Calculated properties

compound, symmetry, case, functional, remark, result
cubic zinc-blende GaN with 25% of the cations substituted by Mg and 25% by Sn, -, "zero pressure, one Ga24Mg12Sn12N48 SQS", r2SCAN+rVV10, -, effective CN of Ga 3.9; mean bond length of gallium atoms 1.958 Å; effective CN of Sn 4.0; mean bond length of tin atoms 2.063 Å; effective CN of Mg 4.0; mean bond length of magnesium atoms 2.060 Å
α-cristobalite SiO2 (101) with a trimethylsiloxy grafting density of 2.4 nm⁻² and a surface OH density of 2.4 nm⁻², -, "C atom (in a molecule with no bond to the surface; bonded to 3 H and N; one of 8 alike) of intact adsorbed Zr(NMe2)4, surface coverage 0.61 nm⁻²", PBEsol ΔSCF on r2SCAN+rVV10 geometries, not checked against measurements; one of several forms of this termination, shift in C 1s binding energy from C bonded to 3 H and N in gas-phase Zr(NMe2)4 (mean over 8 atoms) -0.82 eV
gaseous ZnHPh, -, name: hydrido(phenyl)zinc, binary-encounter-Bethe (BEB) theory on G0W0 levels//ωB97X-D3(BJ), not checked against measurements, "σ_ion (total, electron impact, 10 eV) 0.322 Å²; σ_ion (total, electron impact, 12 eV) 1.30 Å²; σ_ion (total, electron impact, 15 eV) 3.38 Å²; σ_ion (total, electron impact, 20 eV) 7.04 Å²; σ_ion (total, electron impact, 30 eV) 12.3 Å²; σ_ion (total, electron impact, 50 eV) 16.5 Å²"
"Si0.5Ge0.5(100)-(2×1), with one Cl on each dimer atom", -, "etch step Cl(g) → Cl (on its neighbour Si), with none of the surface's bonds parted (the first reaction of Cl• near the Ge-Si back bond of (*Si)2(*SiCl)GeCl), near the site: one Si atom starts bonded to Si at 2.35, Ge at 2.38, Ge at 2.40, Ge at 2.40 Å, 1.22 nm² cell", RPBE//r2SCAN+rVV10, not checked against measurements; its electronic state is in doubt; one random arrangement of the alloy; without the halogen atom's spin-orbit coupling, reaction energy from the separated reactants to the product -1.22 eV
wurtzite aluminium nitride, P6_3mc, "Mg_{Al}–O_{N}, charge +1, spin 1/2, about Cs symmetry, nucleus: N with 4 Al at 1.88 to 1.90 Å, 2.92 Å from the atom with the most spin", r2SCAN on HSE06 geometries, in a test radical the isotropic part was over 25% off the all-electron value, ¹⁴N isotropic hyperfine coupling constant 3.15 MHz; nitrogen-14 anisotropic hyperfine parameter (A∥ − a)/2 3.25 MHz
Ru(dmpd)2(ads) → Ru(CH3C(CH)CHC(CH2)CH3)(dmpd)(ads) + H(ads) on Ru(0001) bearing 3.8 NH per square nanometre, -, "1.59 nm² cell, dmpd: 2,4-dimethylpentadienyl", rev-vdW-DF2, this method missed its lab check on clean surfaces' barriers, reaction barrier measured from the adsorbed reactant 0.17 eV; ΔETS relative to the clean surface (gas-phase reference for both) 0.67 eV
bilayer of MoSiGeN4 (N-Ge-N-Mo-N-Si-N from the bottom) on MoSiGeN4 (N-Si-N-Mo-N-Ge-N from the bottom) with its upper layer shifted 5/12 of the cell's long diagonal from AbBcBbA AbBcBbA stacking, -, "sites lettered from the bottom, anions in capitals, AbBcBbA BcCaCcB is at 1/3", r2SCAN+rVV10, not checked against measurements, relative energy with respect to AbBcBbA BcCaCcB stacking 8.57 meV per unit cell; distance from the top atomic plane of the lower layer to the bottom atomic plane of the upper layer 2.889 Å; potential step ΔV (upper minus lower vacuum) 61.2 mV
clean α-Al2O3(0001) surface, -, "etch step CF3I(g) → CF3 (on 1 O) + I (on 1 Al), with the surface's O-Al and O-Al formed (CF3I breaking its C-I bond), simulation cell of 1.37 nm²", HSE06-D3(BJ)//r2SCAN+rVV10, not checked against measurements; the saddle may be that of another motion, ΔE‡ relative to the adsorbed reactants 2.09 eV; barrier height relative to the separated reactants 1.36 eV; energy barrier for the reverse reaction 3.10 eV
MoP, P-6m2, "Nb migration by the vacancy mechanism, on Mo's site, paired with a vacancy of Mo", DFT (r2SCAN), this method missed its lab check; a structure wasn't relaxed in its final electronic state, Ea for diffusion at constant cv 4.04 eV
TiSi2, Cmcm, "Ge on Ti's site, rich limits set by the pure elements or spontaneous vacancies, ignoring other compounds", RPBE on r2SCAN geometries, not checked against measurements, "defect formation energy of dissolved Ge, Ti-rich chemical potentials, bulk Ge reference 4.38 eV; defect formation energy of dissolved Ge, Si-rich chemical potentials, bulk Ge reference 3.00 eV"
HfSiO4, I41/amd, "F on O's site next to Ti on Hf's site, charge 0, spin 1/2, about Cs symmetry, nucleus: Hf with 8 O at 2.11 to 2.27 Å, 3.57 Å from the atom with the most spin", hybrid DFT (HSE06), -, integrated spin magnetization in the atom's Voronoi volume 0.003 electrons; d-orbital spin population in the atom's PAW sphere 0.002 electrons
Ce-doped polar orthorhombic ZrO2 (Pca2₁) with Ce on 12.5% of cation sites, -, "film orientation (111), biaxial strain 0%, one Zr28Ce4O64 SQS, switching path: uniform, via Pbcm, oxygen through the cation planes", r2SCAN+rVV10, this method missed its lab check; real films switch at far lower fields, "homogeneous-switching coercive field from the path's steepest slope, forward 12.9 MV/cm; intrinsic coercive field for backward switching, from the steepest slope of the energy path 12.9 MV/cm"
HCl + Al(OH)2(AsH2)(H2O) reaction yielding AsH3 + AlCl(OH)2(H2O) in water, -, "1 M undissociated species in pure water, implicit solvent only", ωB97M-V/C-PCM//B3LYP-D4, checked against only a few measurements, Gibbs free energy of reaction at 25 °C -119.0 kJ mol⁻¹
tetragonal MoSi2(110) surface (Mo/Si-terminated) containing one Sn-on-Mo point defect 4.6 Å deep, -, -, r2SCAN+rVV10 on rescaled rev-vdW-DF2 geometries, the same calculation in rev-vdW-DF2 missed its lab check on pure metals, E_f(Sn_Mo) with μ_Sn from solid α-Sn and μ_Mo from solid Mo 6.08 eV
β-Si3N4, P63/m, "C on N's site next to a vacancy of N, on the N site with 3 Si neighbours at a mean 1.73 Å and the N site with 3 Si neighbours at a mean 1.74 Å, net spin 0 μB at charge +2 and 1 μB at charge +1, in a metastable form at charge +1", hybrid DFT (HSE06), "one charge is never the lowest (negative U); from an extrapolated curve; such barriers missed their lab check, and real ones can be far lower", "classical barrier to electron trapping by the defect in charge state +2, from configuration-coordinate curves 0.76 eV"
silylation channel of the gas-phase VCl4 + SiH4 reaction leading to V(SiH3)Cl3 + HCl, -, -, ωB97M-V//ωB97X-D3(BJ), not checked against measurements, activation enthalpy at 298 K relative to the separated reactants on the doublet surface 155.2 kJ mol⁻¹
MoO2(acac)2 adsorbed on Mo(321) precovered with 9.0 NH per nm², -, "1.67 nm² cell, acac: acetylacetonate", rev-vdW-DF2, "this method missed its lab check on clean surfaces; the layer rearranges into a higher form than its reference, and a lower one may exist; an adsorbed state may be short-lived; the search may have missed a lower arrangement of the layer; it binds differently on the clean surface", ΔE_ads relative to the clean surface (positive = weaker adsorption) 3.37 eV
Al3Ti (titanium trialuminide), I4/mmm, "self-supporting film (orientation (112), thickness 1.83 nm), D0₂₂ structure, 8 atomic layers", DFT (r2SCAN), "magnetic here, unlike the bulk, perhaps spuriously; functionals differ widely on its moments", density of states at the Fermi level 0.435 states/(eV atom)
Ta2N (tantalum heminitride), P-31m, "helium trapped by the nitrogen vacancy, ground-state N site, CN of He = 3 Ta, including the cost of creating the vacancy, He from the gas phase, removed N to its elemental standard state", RPBE on rescaled r2SCAN geometries, not checked against measurements, solution energy E_sol excluding zero-point energy 6.39 eV; solution energy E_sol with r²SCAN ZPE 6.50 eV
pristine Pt(111), -, "surface Pt atom (bonded to 9 Pt, and to Si of the adsorbate; 0.2 Å above the adsorbate-free surface's top heavy atom) beside the adsorbed product of the step SiH2Cl2 → SiH2Cl* + Cl*, surface coverage 0.94 nm⁻²", r2SCAN on r2SCAN+rVV10 geometries, the program warned about the relaxation's electronic state; the product may have lower forms, "Bader effective charge of platinum in the ground state -0.62 e; final-state Bader charge of Pt, including the core-hole charge -0.50 e"
amorphous Ga-Zn oxide (Ga:Zn = 5:1), -, "O atom (bonded to 3 Ga at 1.80 to 2.17 Å), defect-free, quenched sample 5", DFT (r2SCAN), "such values missed their lab check; a learned potential made the glass; the sign means little, as η is near 1", ¹⁷O quadrupole coupling C_Q (eQV_zz/h) -5.48 MHz; ηQ 0.96
the aqueous cleavage of the Si-N bond of Si(NH2)2(OH)-NHSiH3 (a cluster model of silicon nitride) by HF2⁻, -, "4 further explicit waters, etchant at 1 mol/L, associative path", PBE0-D3(BJ)/SMD//B3LYP-D4, this method missed its lab check, ΔG of the product complex vs. separated reactants (25 °C) -26.3 kJ mol⁻¹
InP (indium monophosphide), F-43m, "In-site Mn in the core of the 90° In-core Shockley partial, Burgers vector 1/6⟨112⟩, line along ⟨110⟩, glide plane (111), core structure: glide set, with the double-period reconstruction, one defect per 16.7 Å of line", HSE06 on r2SCAN geometries, "not checked against measurements; includes the potential of a charged line, which depends on the cell", (+1/-1) transition level above the bulk valence band maximum for the defect at the dislocation core 1.27 eV
"(OH + H)/Ge(100)-(2×1) (one pair per dimer, all OH on one side of the row)", -, "C atom (in C4H10AlO; bonded to 3 H and C; one of 2 alike) of the adsorbed product of the step O-H* + AlMe2(OiPr) → O-AlMe(OiPr)* + CH4, surface coverage 0.78 nm⁻²", HSE06 ΔSCF on r2SCAN+rVV10 geometries, not checked against measurements; the product may have lower forms, C 1s ΔBE relative to C bound to 3 H and C in gas-phase DMAI -1.13 eV
clean AlAs(001)-c(4×4)β, -, "reaction PH3(g) → PH2* + H* (dissociative adsorption) at the two atoms of one dimer (bare As and bare As), the dimer is the middle one of its block, 1.28 nm² cell", RPBE//r2SCAN+rVV10, r2SCAN+rVV10 missed its lab check on barriers, "barrier height ΔE‡ referenced to the adsorbed reactant state 1.92 eV; ETS relative to the separated reactants 2.06 eV; overall barrier height, max(Ej − Ei) over all states i and later states j 2.06 eV"
an O vacancy with added NH near the interface of amorphous Al2O3 on β-Ga2O3(-201), -, 1.1 Å into the amorphous Al2O3 from interface 1, TASK, one site in one model; one charge is only metastable; the glass itself may hold the carrier; the passivant doesn't stay bonded at the defect; includes a wider rearrangement of the stack; the same calculation in HSE06 missed its lab check, ε(+6/+3) above the β-Ga2O3 valence band maximum -0.24 eV; ε(+3/0) above the β-Ga2O3 valence band maximum 0.45 eV
dissociation of CH3I* into CH3* and I* on the Si-terminated HfSi(210) surface (lattice parameters b < c < a), -, -, rev-vdW-DF2, this method missed its lab check, reaction barrier measured from the adsorbed reactant 0.60 eV; ETS relative to the gas-phase reactant -0.39 eV
cubic scandium sesquioxide, Ia-3, "Zr_{Sc}–H_{i}, charge 0, C1 symmetry, local vibrational mode: the 3rd highest of 3", DFT (r2SCAN), -, "harmonic frequency ω 887 cm⁻¹; harmonic vibrational frequency (80-site supercell, single k-point) 859 cm⁻¹"
reaction Rh(MeCp)(chd)* → Rh(cyclo[CH2CHCHCHCHCH])(MeCp)* + H* on Rh(111) precovered with 7.6 O per nm², -, "1.57 nm² cell, chd: 1,3-cyclohexadiene", harmonic transition-state theory on optB88-vdW//rev-vdW-DF2, "the same calculation in rev-vdW-DF2 missed its lab check on clean surfaces' barriers; the layer has a lower arrangement that the search missed; the layer rearranges into a higher form than its reference, and a lower one may exist; the search may have missed a lower arrangement of the layer; any barrier to entering the layer is left out; may be too fast, as any rise to the separated fragments isn't counted", "log10 of the reactive sticking coefficient at 300 °C, neglecting site blocking by the layer 0.0"
amorphous In-Ga-O with In:Ga = 3:1, -, "O atom (neighbours In at 2.14 Å (which has 4 O), In at 2.15 Å (5 O), In at 2.29 Å (5 O), In at 2.37 Å (6 O)), defect-free, melt-quenched sample 6, broadened by 1 eV, energy scale aligned to the experimental peak of ZnO", r2SCAN with half a core hole, such values missed their lab check; a learned potential made the glass, "O K-edge XANES onset energy at σ = 0.25 Mb 531.27 eV; O K-edge absorption centroid position in the 528–548 eV window 538.17 eV; E_peak (O K-edge XAS, peak 1 of 3) 533.1 eV; O K-edge absorption peak energy (2nd of 3 peaks) 537.3 eV; O K-edge absorption peak energy (3rd of 3 peaks) 543.8 eV"
melt-quenched amorphous InGaZnO4 (quench rate 3 K/ps), -, "O atom (neighbours Ga at 1.85 Å (which has 2 O), Zn at 2.00 Å (4 O), In at 2.20 Å (6 O), In at 2.36 Å (6 O); 3.06 Å from the defect) at an O vacancy holding one H (charge 0; as H on metal; the missing O was bonded to 2 In and 1 Ga; nearest metals Ga at 1.7 Å, In at 2.0 Å, In at 2.4 Å, Ga at 3.3 Å and Zn at 3.4 Å)", LAK on r2SCAN geometries, not checked against measurements; a learned potential made the glass; it may ionize in a larger cell; this form is never the stable one in HSE06, isotropic component of the ¹⁷O hyperfine tensor -50.0 MHz; smallest-magnitude principal value of the ¹⁷O hyperfine tensor -40.5 MHz; intermediate-magnitude principal component of the oxygen-17 hyperfine interaction -40.8 MHz; ¹⁷O hyperfine tensor eigenvalue of greatest magnitude -68.8 MHz
a Ge vacancy near the interface of SiO2 on relaxed Si0.25Ge0.75(001), -, "2.1 Å into the Si0.25Ge0.75 from interface 2, at a site bonded to 2 Ge + 2 Si, Fermi level at the VBM of Si0.25Ge0.75, against Ge", HISS, one site in one model; not converged with the cell's size; not checked against measurements, E_f (q = +1) 3.47 eV; E_f (q = 0) 3.43 eV